Calculated properties

Crystal  Method  Valence band discontinuity ΔEv (positive if higher in Ga3PO7) [eV]  Conduction band discontinuity ΔEc (positive if higher in Ga3PO7) [eV]
Ga3PO7 (11-20)/silver aluminate (11-20) junction  r2SCAN+rVV10 with HSE06 band edges  -2.09  0.503